At the PBEsol with a finer k-mesh on r²SCAN+rVV10 geometries level, a shorted capacitor of polar (Pca21) Hf0.5Zr0.5O2 (001) between W(110) electrodes (8 cation planes thick, ordered alloy, bcc W strained to fit the film, abrupt single-domain model, polarization counted from cubic fluorite, with 1/2 O removed and 1/2 N added for each outermost cation at its top interface, polarized toward the top interface) (remark: the same calculation in HSE06 missed its lab check) shows an electron Schottky barrier height with polarization pointing away from the interface of 1.28 eV, an n-type Schottky barrier with polarisation pointing towards the interface of 1.02 eV, a Φp (P pointing away from the interface) of 2.76 eV and a hole barrier height for polarization directed toward the interface of 3.02 eV.

At the LDA + Landauer transport level, the hcp Ru(0001) / about 7 Å of melt-quenched RuO2 / hcp Ru(0001) junction (the lowest in energy of 3 small samples, listed from the bottom up, close-packed rows parallel) (remark: the same calculation in r2SCAN missed its lab check on sharp joins of pure metals; a learned potential made the glass; the film has reacted with the leads; its magnetic state is unsure) shows a spin-up RA product of 4.70 fΩ m² and a spin-down RA product of 4.70 fΩ m².